DFT results

When InGa3As2Sb2 in Pm (ε_biax = -3% in the (001) plane) is calculated with CHGNet 0.3.0+D3(BJ) (machine-learned potential), the cell volume per atom is 26.4 Å³/atom.